First-principles data

* Sb$_3$AsS$_6$ (P2$_1$/m), Br$_{S}$ defect (site 3 of 6), 1/24 substitution: r2SCAN+D3(BJ)-ATM (remark: doubtful) substitution energy -0.49 eV
* Ga$_3$P$_2$As (P6$_3$mc), Cd$_{Ga}$ defect (next to 1 As and 3 P), 1/24 substitution: MACE-MPA-0 (machine-learned potential) substitution energy 0.77 eV
* Au$_3$Sb$_2$ (P2$_1$/c), Ag$_{Au}$ defect (6-fold site), 1/18 substitution: HSE substitution energy 0.32 eV
* ordered Si$_{0.5}$Ge$_{0.25}$Sn$_{0.25}$ (R3m), Sb$_{Sn}$ defect (site 1 of 2), 1/8 substitution: GGA-PBEsol substitution energy 0.59 eV
* PdPt$_3$CaB (P6/mmm), Cu$_{Pd}$ defect, 1/6 substitution: r2SCAN+SOC substitution energy 0.12 eV
* WTa$_{15}$ (Pm$\bar{3}$m), substitutional vanadium on the Ta site (site 1 of 4), 1/30 substitution: r²SCAN substitution energy 0.33 eV
* orthorhombic nickel diselenide, Cu$_{Ni}$ defect, 1/8 substitution: GGA-PBEsol substitution energy 0.63 eV
* Ti$_3$Si$_5$C$_8$ (Cm), Ge$_{Si}$ defect (site 5 of 5), 1/10 substitution: MACE-MPA-0+D3(BJ) (machine-learned potential) substitution energy 1.29 eV
* iron diindium tetraselenide (I$\bar{4}$), Cu$_{Fe}$ defect, 1/5 substitution: r2SCAN+rVV10 (remark: doubtful: it includes the strain energy of another functional's geometry) substitution energy 0.12 eV
* Pt$_2$ScY (Fm$\bar{3}$m), Mn$_{Sc}$ defect, 1/8 substitution: SCAN+rVV10 (remark: doubtful: it includes the strain energy of another functional's geometry) substitution energy 1.66 eV
* Ru$_3$MoTi$_4$ (P4/mmm), Hf$_{Ti}$ defect (next to 8 Ru), 1/16 substitution: PET-OMAD-S (machine-learned potential) substitution energy 0.17 eV
* Ga$_6$Ni$_2$Co (P$\bar{3}$m1), Fe$_{Ni}$ defect, 1/8 substitution: PET-OMat-S (machine-learned potential) substitution energy 1.03 eV
* Al$_5$InBa$_5$ (P$\bar{6}$m2), Sn$_{Al}$ defect (4-fold site), 1/15 substitution: r²SCAN substitution energy -0.57 eV
* Sn$_2$Ge$_9$Si (P3m1), Ga$_{Sn}$ defect (site 1 of 2), 1/8 substitution: DFT-LDA (remark: doubtful: it includes the strain energy of another functional's geometry) substitution energy -0.32 eV
* Ni$_4$ScLa (F$\bar{4}$3m), Zr$_{Sc}$ defect, 1/4 substitution: r²SCAN substitution energy 0.63 eV
* palladous sulfate (C2/c), H$_{O}$ defect (site 2 of 2), 1/32 substitution: HSE (remark: doubtful: it includes the strain energy of another functional's geometry) substitution energy 2.89 eV
* AlIn$_7$As$_3$Sb$_5$ (P3m1), B$_{Al}$ defect, 1/4 substitution: SOGGA (remark: doubtful: it includes the strain energy of another functional's geometry) substitution energy 2.98 eV
* β1-AlCu$_3$ (Fm$\bar{3}$m), Pb$_{Al}$ defect, 1/8 substitution: r2SCAN+SOC (remark: doubtful: it includes the strain energy of another functional's geometry) substitution energy 2.28 eV
* 4H-ZnS (P63mc), Co substituting for Zn (site 2 of 2), 1 in 16: r2SCAN+rVV10 substitution energy 1.10 eV
* Mg2Rh5GaB2 (P4/mbm), Cl substituting for B, 1 in 8: r²SCAN substitution energy 4.21 eV
* Ga$_5$InN$_3$As$_3$ (P3m1), Si$_{N}$ defect (site 1 of 3), 1/12 substitution: r2SCAN+rVV10 substitution energy 1.45 eV
* Pd$_9$NbHf$_2$ (P4/mmm), Ti$_{Hf}$ defect, 1/4 substitution: GGA-PBEsol substitution energy 0.75 eV
* Ga$_2$CuNi$_3$Zr$_2$ (P3m1), Pb$_{Ga}$ defect (next to 3 Cu and 3 Ni), 1/8 substitution: HSE (remark: doubtful: it includes the strain energy of another functional's geometry) substitution energy 1.27 eV
* Pt$_3$Co$_6$NbTi$_2$ (Pm), Fe$_{Pt}$ defect (next to 8 Co, 2 Nb and 2 Ti), 1/6 substitution: GGA-PBEsol (remark: doubtful: the cells may be in different spin or electronic states, so their differences needn't come from the stated change) substitution energy 1.17 eV
* Ti$_3$SrBa$_2$O$_9$ (Cm), Y$_{Ba}$ defect, 1/4 substitution: HSE (remark: doubtful: it includes the strain energy of another functional's geometry) substitution energy -0.24 eV
* ferroelectric LiNbO3 (R3c), Ag substituting for Li, 1 in 8: SevenNet-0 (machine-learned potential) substitution energy 3.83 eV
* HfGe$_4$SiN$_8$ (R3m), O$_{N}$ defect (next to 1 Si), 1/32 substitution: GGA-PBEsol substitution energy -2.18 eV
* Pt$_4$MgCa$_2$Ge$_3$ (C222), Au$_{Pt}$ defect (site 2 of 3), 1/12 substitution: PET-OMat-S (machine-learned potential) (remark: doubtful) substitution energy 0.96 eV
* BiAuCa (Cmc2$_1$), Pb$_{Au}$ defect, 1/8 substitution: optPBE-vdW (remark: doubtful: it includes the strain energy of another functional's geometry) substitution energy 1.82 eV
* L12 PtFe$_3$, Pd$_{Pt}$ defect, 1/8 substitution: HSE (remark: doubtful: it includes the strain energy of another functional's geometry) substitution energy -0.48 eV
* V$_2$ZrB$_2$ (I4/mmm), Nb$_{V}$ defect, 1/10 substitution: optB88-vdW (remark: doubtful: it includes the strain energy of another functional's geometry) substitution energy 0.61 eV
* Pt$_3$Co$_3$Fe$_2$ (Pmmm), Cu$_{Fe}$ defect, 1/8 substitution: r2SCAN+rVV10 (remark: doubtful: it includes the strain energy of another functional's geometry) substitution energy 0.78 eV